Calculated properties

## ordered Ga0.5Al0.5P0.5As0.5 (P3m1, No. 156), -0.5% equibiaxial strain in (0001)
GFN1-xTB (tight binding) results
volume: 22 Å³ per atom

## hafnium dioxide (P-3m1, No. 164)
HSE06@PBE results
calculated band gap: 6.3 eV
experiment: HfO2 (phase not stated): band gap 5.68 eV